First-principles data

a shorted capacitor of wurtzite Al0.67Sc0.33N (0001) between Mo(110) electrodes, 8 cation planes thick, ordered alloy with zigzag chains of the rarer cation, bcc Mo strained to fit the film, single domain, with In in place of all the outermost cations at its top interface, at the top electrode by PBEsol on r²SCAN+rVV10 geometries (remark: the same calculation in r2SCAN+rVV10 missed its lab check; an interface reacted; includes any change in the interface's bonding) -> change in the electron barrier on polarization switching (pointing away from the electrode minus toward it) 0.32 eV